formula, space group, method, calculated band gap [eV]
InAl2PAs2, Imm2, GW (G0W0 from PBE), 2.09